First-principles data

InGaZnO4 (space group No. 10), Zn_In, ordered cation arrangement, at the In site with 6 O nearest neighbours, mean distance 2.19 Å, net magnetization 1 μB in charge state 0 and 0 μB in charge state -1, metastable structure in charge state -1; r2SCAN (remark: such energies were too low in their lab check); vertical optical emission energy, conduction band to defect, charge 0 before capture: 1.13 eV; vertical hole photoionization energy of the defect in charge state 0: 0.66 eV
gas-phase dissociative electron attachment e⁻ + InMe2(OH2) → InMe(OH2)⁻ (as loosely held pieces) + CH3; PBE0-D3(BJ)//ωB97X-D3(BJ) (remark: not checked against measurements); thermochemical threshold at 0 K: 0.82 eV
amorphous gallium zinc oxide with an atomic Ga:Zn ratio of 1:1, Zn atom (bonded to 4 O; 3.68 Å from the defect) at an O vacancy holding two H (charge 0; as two H on metals; the missing O was bonded to 2 Ga and 2 Zn; nearest metals Ga at 1.9 Å, Zn at 2.3 Å, Zn at 2.7 Å, Zn at 3.0 Å and Ga at 3.0 Å); HSE06 on r²SCAN geometries (remark: such values missed their lab check; a learned potential made the glass; the sign means little, as η is near 1); C_Q (e²qQ/h) of ⁶⁷Zn: 14.8 MHz
unsupported (010) nanosheet comprising 6 cationic layers of antipolar Pbca-Hf0.5Zr0.5O2, indices for lattice parameters 10.0, 5.2 and 5.1 Å, cation planes alternately Hf and Zr, ε_biaxial = +1.5%, pristine surfaces; r²SCAN+rVV10 (remark: the same calculation in HSE06 missed its lab check; the k-mesh can miss a band edge); ionization energy from the bulk VBM at the surface with the higher vacuum level: 8.92 eV; bulk-referenced IP of the surface with the lower vacuum energy: 8.88 eV
HfO2/GaAs(001) stack (Ga-terminated substrate), Hf atom (bonded to 6 O at 1.96 to 2.17 Å; 5.3 Å into the amorphous HfO2 from the interface) in a stack; HSE06 (remark: one small model of the interface); Hf IAO charge (ground state): 1.45 e
amorphous Ga-Zn oxide (Ga:Zn = 2:1), H atom (neighbours Ga at 1.58 Å (which has 2 O), Zn at 1.69 Å (3 O); nearest O at 2.22 and 2.42 Å) at an O vacancy holding one H (charge -1; as H on metal; the missing O was bonded to 2 Ga and 1 Zn; nearest metals Ga at 1.3 Å, Ga at 2.0 Å, Zn at 2.1 Å, Ga at 3.1 Å and Ga at 3.3 Å); r2SCAN (remark: such values missed their lab check, which had only other elements; a learned potential made the glass; metals trap two of the electrons, and in HSE06 such forms are almost never as stable as charge +1); electric quadrupole coupling constant C_Q of the ²H nucleus: 0.091 MHz; quadrupolar asymmetry parameter η_Q: 0.24
amorphous mixed oxide of indium, gallium and zinc in the atomic proportions 1:3:6, Zn atom (bonded to 5 O at 1.95 to 2.31 Å), quenched structure 2, no defects; r²SCAN with semicore states (remark: such values missed their lab check; a learned potential made the glass; the sign means little, as η is near 1); C_Q (e²qQ/h) of ⁶⁷Zn: -12.3 MHz
cyclo[CH(SiCl3)CHCHCHCH]* → cyclo[CH(SiCl2)CHCHCHCH]* + Cl* on Si-terminated RhSi(011) (MnP type, b < a < c); harmonic transition-state theory on RPBE//rev-vdW-DF2; log10 k_fwd (s⁻¹) at 200 °C: -0.8; log10 k_fwd (s⁻¹) at 300 °C: 1.8; log10 k_fwd (s⁻¹) at 400 °C: 3.5; 300 °C reverse rate constant per site at unit coverages, log10(k/s⁻¹): -5.8; reactive sticking coefficient at 300 °C (log10): -14.0